Computed values

compound & space group & case & functional & remark & result \\
\hline
monoclinic RuPt$_5$Ge$_2$Si & Pm & (100)-plane biaxial strain: -1% & DFT-PBE & - & first-shell Si bond distance (max.) 2.577 Å; (100) out-of-plane strain 1.525 % \\
monoclinic Ge$_2$SiN$_4$ & Cc & (010)-plane biaxial strain: -1.5% & DFT-PBEsol & - & first-shell Si bond distance (max.) 1.766 Å; (010) out-of-plane strain 0.960 % \\
GeSi2O6 & C222 & +0.5% uniaxial strain along [100] & DFT (r2SCAN) & - & first-shell Si bond distance (max.) 1.612 Å; mean ε$_{trans}$ -0.175 % \\
monoclinic ordered Sn$_{0.25}$Si$_{0.75}$O$_2$ & C2/m & (100)-plane biaxial strain: +0.5% & DFT (r2SCAN) & - & first-shell Si bond distance (max.) 1.878 Å; (100) out-of-plane strain -0.485 % \\
SiMo4Ge7 & Pm & +0.5% biaxial strain in the (001) plane & DFT-PBEsol & - & first-shell Si bond distance (max.) 2.665 Å; (001) out-of-plane strain -0.258 % \\
monoclinic ordered Sn$_{0.25}$Ge$_{0.5}$Si$_{0.25}$ & Cm & uniaxially strained by -1.5% along [100] & DFT-PBE & - & first-shell Si bond distance (max.) 2.640 Å; mean ε$_{trans}$ 0.291 % \\
monoclinic NiCoGeSi & P2$_1$ & (010)-plane biaxial strain: -3% & DFT-PBEsol & doubtful & first-shell Si bond distance (max.) 2.841 Å \\
monoclinic GeSiCSn & Cm & uniaxially strained by +0.5% along [001] & DFT-PBE & - & first-shell Si bond distance (max.) 1.868 Å \\